compound	space group	system	method	(001) out-of-plane strain [%]
TiNi2Pt	P4/mmm	-3% biaxial strain in the (001) plane	DFT (r2SCAN)	2.951
tetragonal Sr4CaZn	P4/mmm, #123	biaxially strained by -1.2% in the (001) plane	DFT (r2SCAN)	1.008
tetragonal MgGeP2	I-42d, #122	biaxially strained by +2% in the (001) plane	hybrid DFT (HSE06)	-2.768
InN	P42/mnm	-1% biaxial strain in the (001) plane	hybrid DFT (HSE06)	0.842
ZrNi2Si2	I4/mmm	-1% biaxial strain in the (001) plane	DFT (r2SCAN)	1.014
tetragonal ordered Ba0.5Sr0.5TiO3	P4/mmm, #123	biaxially strained by +1.6% in the (001) plane	DFT (r2SCAN)	-1.009
tetragonal Sc5IrIn4	P4/mmm, #123	biaxially strained by -0.5% in the (001) plane	DFT (r2SCAN)	0.860
tetragonal Fe3B	I-42m, #121	biaxially strained by +1.5% in the (001) plane	DFT (PBEsol)	-0.949
CuAu-ordered CuInS2	P-4m2, #115	biaxially strained by +1.6% in the (001) plane	hybrid DFT (HSE06)	-1.985
tetragonal ZrPt6Ag	P4/mmm, #123	biaxially strained by -1.2% in the (001) plane	DFT (r2SCAN)	1.502
tetragonal Mg3NbAu4	P4/mmm, #123	biaxially strained by +1% in the (001) plane	DFT (r2SCAN)	-1.403
tetragonal MnAl3	P42/mnm, #136	biaxially strained by +0.8% in the (001) plane	DFT (PBEsol)	-1.035
tetragonal K2LiAg3V2O8	P-4, #81	biaxially strained by +2% in the (001) plane	DFT (r2SCAN)	-3.398
Mn2CoGe	P4/mmm	+3% biaxial strain in the (001) plane	DFT (PBEsol)	-3.061
FeCo2Ga4	I4/mmm	+2.4% biaxial strain in the (001) plane	DFT (PBEsol)	-2.715
tetragonal IrCoAl2	P4/mmm, #123	biaxially strained by +2% in the (001) plane	DFT (r2SCAN)	-1.311
tetragonal Ag5FCl4	I4/mmm, #139	biaxially strained by -1.2% in the (001) plane	DFT (r2SCAN)	1.181
tetragonal Y2Pd3ZnSi4	P-4m2, #115	biaxially strained by +2% in the (001) plane	DFT (r2SCAN)	-2.337
W2Fe6SiGe3	I4mm	-1.2% biaxial strain in the (001) plane	DFT (r2SCAN)	1.091
tetragonal Pt4NiCu5	P4/mmm, #123	biaxially strained by -1% in the (001) plane	DFT (r2SCAN)	1.771
tetragonal Ni7GaAs2	I4/mmm, #139	biaxially strained by +2% in the (001) plane	DFT (r2SCAN)	-2.931
tetragonal PdNiAu6	I4/mmm, #139	biaxially strained by +1% in the (001) plane	DFT (r2SCAN)	-1.738
Sc4RuCo	P4/mmm	+0.5% biaxial strain in the (001) plane	DFT (PBEsol)	-0.540
tetragonal V4CrCo3	P4/mmm, #123	biaxially strained by +1% in the (001) plane	DFT (PBEsol)	-1.102